Simulation summary

Q: What does HSE06 give for the IrCu3(10-10) surface (#194) (4.5 Å slab)?
A: The near-Fermi-level density of states (DOS, window half-width ≈ 0.2 eV) is 0.498 states/eV per atom.

Task: estimate the HSE06 result for the (110) surface of HfAuAg (P4/mmm) (7.5 Å film).
Answer: near-Fermi-level density of states (DOS, window half-width ≈ 0.2 eV) 0.425 states/eV per atom

Q: What does r2SCAN give for the (010) surface of TaNiGe (Pnma) (7.5 Å film)?
A: The near-Fermi-level density of states (DOS, window half-width ≈ 0.2 eV) is 0.712 states/eV per atom.

Task: estimate the r2SCAN+SOC result for the LaScZn2(110) surface (#123) (7.3 Å slab).
Answer: near-Fermi-level density of states (DOS, window half-width ≈ 0.2 eV) 0.914 states/eV per atom

Task: estimate the r2SCAN result for the HfPd4In3(100) surface (#139) (4.6 Å slab) (remark: doubtful).
Answer: near-Fermi-level density of states (DOS, window half-width ≈ 0.2 eV) 0.416 states/eV per atom

Task: estimate the TM result for the Pd2Ni2Zn3(10-11) surface (#166) (7.0 Å slab).
Answer: near-Fermi-level density of states (DOS, window half-width ≈ 0.2 eV) 0.532 states/eV per atom

Task: estimate the HSE06 result for a (10-11) film of Sr4In2Ga (about 14 Å thick (on the ordered crystal's own axes)).
Answer: near-Fermi-level density of states (DOS, window half-width ≈ 0.2 eV) 0.765 states/eV per atom

Q: What does PBEsol give for the Zr2TaSi2(100) surface (#127) (6.8 Å slab)?
A: The near-Fermi-level density of states (DOS, window half-width ≈ 0.2 eV) is 1.053 states/eV per atom.

Task: estimate the r2SCAN result for a (110) thin film of LiNi2Si (around 10 angstroms thick, outermost lithium swapped out for magnesium) (remark: doubtful).
Answer: near-Fermi-level density of states (DOS, window half-width ≈ 0.2 eV) 0.546 states/eV per atom

Task: estimate the MVS result for TiHg (#123).
Answer: near-Fermi-level density of states (DOS, window half-width ≈ 0.2 eV) 0.629 states/eV per atom, mean Fermi velocity ⟨v_F⟩ 4.977 10⁵ m/s, DOS spin polarization near E_F 17.74 % and maximum site-projected spin moment 0.930 μB

Task: estimate the r2SCAN result for the TiTaO4(010) surface (#13) (16.9 Å slab).
Answer: near-Fermi-level density of states (DOS, window half-width ≈ 0.2 eV) 0.162 states/eV per atom, DOS spin polarization near E_F 99.75 % and maximum site-projected spin moment 0.725 μB

Q: What does HSE06 give for TbB6 (Pm-3m) (remark: doubtful: the cells may be in different spin or electronic states, so their differences needn't come from the stated change)?
A: The near-Fermi-level density of states (DOS, window half-width ≈ 0.2 eV) is 0.903 states/eV per atom, the DOS spin polarization near E_F is -90.46 % and the maximum site-projected spin moment is 5.854 μB.

Task: estimate the r2SCAN result for a (110) thin film of ThAu2In (around 12 angstroms thick, outermost gold swapped out for silver).
Answer: near-Fermi-level density of states (DOS, window half-width ≈ 0.2 eV) 0.507 states/eV per atom

Q: What does optB88-vdW give for the ordered Zr2.5Ti0.5Zn2(110) surface (#123) (6.9 Å slab)?
A: The near-Fermi-level density of states (DOS, window half-width ≈ 0.2 eV) is 1.187 states/eV per atom.

Q: What does HSE06 give for a (100) film of CaMgPd (about 14 Å thick, with Cd for the outermost Mg)?
A: The near-Fermi-level density of states (DOS, window half-width ≈ 0.2 eV) is 0.343 states/eV per atom.

Q: What does LDA give for the ZrCuSn(010) surface (#62) (4.3 Å slab)?
A: The near-Fermi-level density of states (DOS, window half-width ≈ 0.2 eV) is 0.792 states/eV per atom.